Computed values

trigonal Al3Ga3N4As2 [P3m1] (+1.6% isotropic strain within the (0001) plane) was studied in DFT-PBEsol, where its DOS within ~0.4 eV of EF equals 0.119 states/eV per atom, its strain-induced change in total energy equals 4.431 meV atom⁻¹ and its mean in-plane normal stress in the tension-positive convention equals 3.406 GPa.
trigonal Zr4S2Se3Te3 [P3m1] was studied in PBE+D3(BJ), where its DOS within ~0.4 eV of EF equals 0.449 states/eV per atom, its Voigt–Reuss–Hill shear modulus equals 15.96 GPa, its Hill Young's modulus EH equals 41.95 GPa, its elastic tensor component C11 equals 95.49 GPa, its elastic tensor component C12 equals 39.27 GPa and its elastic tensor component C13 equals 19.93 GPa.